DFT-LDA run on SnSi2 (space group I-4m2), biaxial ε_∥ = +0.8%, (110) plane (remark: without LO-TO splitting) finished: highest zone-center phonon = 445 cm-1
DFT (PBEsol) run on InAu2N (space group P4/mmm) (remark: without LO-TO splitting) finished: highest zone-center phonon = 519 cm-1